Computed values

compound  symmetry  system  functional  remark  result
Ba2MgAu  #160  -  r²SCAN+rVV10  -  total DOS at the Fermi energy calculated with SOC 0.81 per eV per atom
Li2PbIrO6  #146  -  r2SCAN meta-GGA  -  net magnetization 0.00 μB/atom
Hf3Co2Au  #123  -  r2SCAN meta-GGA  -  Co-site Vzz 0.23 ×10²¹ V/m²; asymmetry parameter of the electric field gradient at Co 0.00; modulus of the cobalt nuclear quadrupole coupling e²Qq/h 2.35 MHz; highest nuclear quadrupole resonance frequency of cobalt 0.503 MHz; Au-site Vzz -9.33 ×10²¹ V/m²; asymmetry parameter of the electric field gradient at Au 0.00
Ca2CoRuO6  #2  -  r²SCAN+U  -  mean atomic volume 11.2 Å³/atom
CaSb2Te4  #166  holes  r²SCAN + spin-orbit coupling  The undoped crystal's own electrons and holes change the coefficient by 10 μV/K or more up to 10¹⁸ per cm³ at 600 K and up to 10¹⁹ at 900 K, and the second set's often at heavier doping and lower temperature too. Those values, of which some even have their sign reversed, hang on the gap, and on giving electrons and holes the same relaxation time. r2SCAN usually makes a gap too narrow. HSE06 gives these bands a gap of 0.53 eV  S at carrier concentration 1e+21 cm⁻³ and T = 300 K 18 μV/K
PaPuBr6  #12  -  r²SCAN+rVV10  -  number of 4p electrons per bromine atom in filled states 5.2; EF-referenced center of mass of the occupied Br 4p partial DOS -4.49 eV
Y3IrIn3Si2  #189  -  r2SCAN meta-GGA  -  Ir-site Vzz 7.14 ×10²¹ V/m²; asymmetry parameter of the electric field gradient at Ir 0.00; modulus of the iridium nuclear quadrupole coupling e²Qq/h 141 MHz; highest nuclear quadrupole resonance frequency of iridium 70.5 MHz
TaC(100) contact to 1L-Bi2Se3  -  -  r²SCAN+rVV10 with HSE06 band edges  the sheet didn't stay whole; this method failed a lab check: a barrier's change between two contacts, against spectra  n-type Schottky barrier height -1.037 eV
CaCePt4  #216  -  r2SCAN meta-GGA  -  Pt-site Vzz -24.4 ×10²¹ V/m²; asymmetry parameter of the electric field gradient at Pt 0.01
GaGeTe/GeSe van der Waals heterostructure  -  -  r²SCAN+rVV10  -  interfacial dipole -0.127 eV
BiAsSe3  #11  -  r²SCAN + spin-orbit coupling  The undoped crystal's own electrons and holes change the coefficient by 10 μV/K or more up to 10¹⁸ per cm³ at 300 K, up to 10¹⁹ at 600 K and up to 10²⁰ at 900 K, and the second set's often at heavier doping and lower temperature too. Those values hang on the gap, and on giving electrons and holes the same relaxation time. r2SCAN usually makes a gap too narrow. HSE06 gives these bands a gap of 0.30 eV  thermopower S (undoped, best-conducting direction, 600 K) 18 μV/K; thermopower S (undoped, best-conducting direction, 900 K) 39 μV/K
CaIr2O6  #62  -  r2SCAN meta-GGA  -  modulus of the iridium nuclear quadrupole coupling e²Qq/h 258 MHz; highest nuclear quadrupole resonance frequency of iridium 132 MHz
Cs2NiF6  #225  holes  HSE06 + spin-orbit coupling  The holes are so heavy that they may hop rather than move in bands, which the calculation assumes  S at carrier concentration 1e+18 cm⁻³ and T = 600 K 841 μV/K; S at carrier concentration 1e+19 cm⁻³ and T = 600 K 643 μV/K; S at carrier concentration 1e+20 cm⁻³ and T = 600 K 445 μV/K; S at carrier concentration 1e+21 cm⁻³ and T = 600 K 251 μV/K
Hf2MoIr  #123  193Ir Mössbauer spectrum  r2SCAN meta-GGA  -  Mössbauer quadrupole splitting of iridium 4.56 mm/s; Ir-site Vzz 29.6 ×10²¹ V/m²; asymmetry parameter of the electric field gradient at Ir 0.00
C22H12S2  #1  -  r²SCAN+rVV10 shifted to the HSE06 gap  -  direct absorption edge (α = 10 μm⁻¹) 2.25 eV
Sm2CoGe2  #12  -  r2SCAN meta-GGA  -  energy above the hull (EAH) 38 meV per atom
Cs4Rb2AuO  Cm  -  r2SCAN meta-GGA  -  net magnetization 0.05 μB/atom
Sr2LaWN4  #31  -  r2SCAN meta-GGA  -  net magnetization 0.00 μB/atom
NbFe2B4  #71  -  r²SCAN + spin-orbit coupling  -  MAE/V 0.55 MJ/m³; E_MAE 0.10 meV per magnetic atom
PdCu3N  Pm-3m  electrons  HSE06 + spin-orbit coupling  -  S at carrier concentration 1e+18 cm⁻³ and T = 600 K 4 μV/K; S at carrier concentration 1e+19 cm⁻³ and T = 600 K -1 μV/K; S at carrier concentration 1e+20 cm⁻³ and T = 600 K -46 μV/K; S at carrier concentration 1e+21 cm⁻³ and T = 600 K -56 μV/K
Ag3(CO3)2  #2  -  r²SCAN+rVV10 shifted to the HSE06 gap  -  n(0) 2.77; optical permittivity ε_opt 8.76; real part of the complex refractive index at 589 nm 1.58; long-wavelength Δn 2.406; 589 nm birefringence 1.569; direct absorption edge (α = 1 μm⁻¹) 1.12 eV
Sr3TeS2  Immm  Gd on Sr's site, site 4i at 0 0 0.32  r²SCAN+rVV10 with HSE06 band edges  further charges may be stable; 4f levels left out  (0/+) charge transition level above the VBM 2.58 eV; donor ionization energy (0/+) 0.06 eV
CuGaOS  #14  -  GW (G0W0@r²SCAN)  -  calculated minimum direct band gap 1.50 eV; calculated energy gap including spin-orbit interaction 1.49 eV; calculated spin-orbit-corrected direct band-gap energy 1.49 eV
CdGa4As4Se  #160  holes  HSE06 + spin-orbit coupling  -  maximum power factor per unit relaxation time (PF/τ) for Seebeck magnitudes ≥ 100 μV/K at 600 K 14 ×10¹⁰ W/(m K² s)
MnIr3  #139  -  r²SCAN + spin-orbit coupling  -  MAE/V -7.10 MJ/m³; E_MAE -2.5 meV per magnetic atom
2H-MoS2  -  Pb(Mo) defect  r²SCAN+rVV10 with HSE06 band edges  -  (2−/−) charge transition level above the VBM 0.95 eV; (2−/−) charge transition level below the CBM 0.52 eV
LaPtGe  #187  -  r2SCAN meta-GGA  -  Ge-site Vzz 2.19 ×10²¹ V/m²; modulus of the germanium nuclear quadrupole coupling e²Qq/h 10.4 MHz; highest nuclear quadrupole resonance frequency of germanium 1.73 MHz
TlPO4  Cmcm  holes  HSE06 + spin-orbit coupling  -  (PF/τ)_max (300 K) 13 ×10¹⁰ W/(m K² s); (PF/τ)_max (600 K) 34 ×10¹⁰ W/(m K² s); (PF/τ)_max (900 K) 47 ×10¹⁰ W/(m K² s)
In7IrTaO8  #216  -  r2SCAN meta-GGA  -  calculated minimum direct band gap 0.47 eV; calculated energy gap including spin-orbit interaction 0.00 eV
Mn4NiAuN2  #187  -  r2SCAN meta-GGA  -  Au-site Vzz 5.29 ×10²¹ V/m²; asymmetry parameter of the electric field gradient at Au 0.79
HfTi4Bi  C2/m  -  r²SCAN + spin-orbit coupling  -  MAE/V 0.47 MJ/m³; E_MAE 0.085 meV per magnetic atom
Ba3CaSi2  Ibam  B on Si's site  HSE06 hybrid DFT  -  (0/2+) charge transition level above the VBM 0.01 eV; (0/2+) charge transition level below the CBM 0.33 eV; acceptor ionization energy (−/0) 0.33 eV; (−/0) charge transition level below the CBM 0.01 eV